According to SG4, Mg$_2$ZrTiO$_6$ (space group R3) has an alloy formation enthalpy from the R3c parent compounds MgTiO$_3$ and MgZrO$_3$ of 13.44 meV per atom.